DFT results

According to rev-vdW-DF2, atomic F adsorbate/tetragonal MoSi₂(112) (Si-terminated) has a shortest F-Si distance (adsorbate F, surface Si) of 1.63 Å.
At the rev-vdW-DF2//r²SCAN+rVV10 level, the reaction HfCp(NMe2)3 → C11H22HfN3* + H* (by C-H scission; HfCp(NMe2)3 = (cyclopentadienyl)tris(dimethylamido)hafnium) at a full inhibitor layer of acetylacetone (enol) (bound by Hacac → C5H7O2* + ½ H2; 2.7 per nm²), less one molecule per cell, on clean tungsten (110) surface (1.48 nm² cell) (remark: not checked against measurements) shows an apparent barrier (transition state vs. separated reactants) of -0.73 eV, an activation barrier relative to the adsorbed state of 1.11 eV, a TS energy on the inhibited surface relative to that on the uninhibited surface, each at its best site of 1.94 eV and an energy of the adsorbed products relative to the separated reactants of -1.73 eV.
At the r²SCAN ΔSCF on r²SCAN+rVV10 geometries level, a C atom (in C6H15O3Si; bonded to 3 H and C; one of 3 alike) of the adsorbed product of the step O-H* + Si(OEt)4 → O-Si(OEt)3* + EtOH on α-cristobalite SiO₂ (101) with silanol number α_OH = 4.9 nm⁻² (single silanols) (coverage 0.61 per nm²) (remark: its lab check passed, but had no case like this; the product may have lower forms) shows a C 1s BE (vs. E_vac of the adsorbate-free surface, one-point calibration to experiment) of 290.35 eV.
According to LAK on r²SCAN geometries, an O atom (bonded to 2 In and 1 Zn at 1.90 to 2.09 Å) in low-density amorphous InGaZnO₄ (5.24 g/cm³) (defect-free, quenched sample 5) (remark: such values missed their lab check; a learned potential made the glass) has a ¹⁷O C_Q of 4.10 MHz.